First-principles data

When amorphous zirconium-yttrium-titanium (53 at.% Zr, 25 at.% Y and 22 at.% Ti) is calculated with r2SCAN (remark: a learned potential made the glass), the volumetric mass density is 5.560 g/cc, the average number of nearest neighbors per atom is 12.0, the average bond length d_avg is 3.229 Å and the per-atom formation energy is 0.181 eV per atom.